Simulation summary

Within r²SCAN+rVV10, (0001)-oriented wurtzite-type GaN between Ti(0001) electrodes at zero bias (8 cation planes thick, hcp Ti strained to fit the film, single domain) (remark: the same calculation in HSE06 missed its lab check; an electrode reconstructed; an interface reacted; carriers spilled into the film in r2SCAN+rVV10, so barriers and fields reflect a pinned band edge, not the interface; in GaN, electron barriers came out too high and hole barriers too low) is found to have a φBn at the interface where P points from the electrode into the film of -0.02 eV, a Φn (P pointing toward the interface) of 1.29 eV, a hole barrier height for polarization directed away from the interface of 2.31 eV and a hole Schottky barrier height with polarization pointing toward the interface of 1.00 eV.

a shorted capacitor of tetragonal (P4mm) PbTiO3 (001) between RuO2-ended SrRuO3(001) electrodes (17 cation planes thick, ending in PbO, cubic perovskite SrRuO3 strained to fit the film, abrupt single-domain model, with Sr in place of all the outermost cations at its top interface, polarized away from the top interface) was studied in PBEsol with a finer k-mesh on r²SCAN+rVV10 geometries (remark: the same calculation in HSE06 missed its lab check; sensitive to spin; a band edge is near the Fermi level in r2SCAN+rVV10, so carriers may spill into the film), where its φBn at the interface where P points from the electrode into the film equals 1.30 eV, its Φn (P pointing toward the interface) equals 0.01 eV, its hole barrier height for polarization directed away from the interface equals 0.30 eV and its hole Schottky barrier height with polarization pointing toward the interface equals 1.59 eV.

Within LDA on r²SCAN+rVV10 geometries, the W/o-Hf0.5Zr0.5O2/W stack in short circuit ((001)-oriented Pca2_1 film, (110)-oriented metal) (8 cation planes thick, ordered alloy, bcc W strained to fit the film, abrupt single-domain model, polarization counted from cubic fluorite, with Al in place of all the outermost cations and 1/2 O removed for each outermost cation at its top interface, polarized away from the top interface) (remark: the same calculation in HSE06 missed its lab check) is found to have a φBn at the interface where P points from the electrode into the film of 2.02 eV, a Φn (P pointing toward the interface) of 1.64 eV, a hole barrier height for polarization directed away from the interface of 2.00 eV and a hole Schottky barrier height with polarization pointing toward the interface of 2.38 eV.

a zero-bias junction of w-AlN(0001) with Ti-terminated TiN(111) on both sides (10 cation planes thick, rock-salt TiN strained to fit the film, abrupt single-domain model) was studied in TASK on r²SCAN+rVV10 geometries (remark: the same calculation in HSE06 missed its lab check; sensitive to spin), where its φBn at the interface where P points from the electrode into the film equals 2.71 eV, its Φn (P pointing toward the interface) equals 3.29 eV, its hole barrier height for polarization directed away from the interface equals 3.31 eV and its hole Schottky barrier height with polarization pointing toward the interface equals 2.73 eV.